SevenNet-0 (machine-learned potential) gives NiAgIn4 [P4/mmm] (remark: without LO-TO splitting) a highest optical phonon frequency at Γ of 168 cm⁻¹. DFT (PBEsol) gives GaAlAsSb [R3m] (+4.5% shear strain between [11-20] and [0001]) (remark: without LO-TO splitting) a highest optical phonon frequency at Γ of 357 cm⁻¹. HSE06 hybrid DFT gives TaVNi6 [Cmmm] (remark: without LO-TO splitting) a highest optical phonon frequency at Γ of 287 cm⁻¹. DFT (PBEsol) gives Sr2BiNbO6 [R-3] (using the Ba2BiNbO6 cell parameters) (remark: without LO-TO splitting) a highest optical phonon frequency at Γ of 687 cm⁻¹.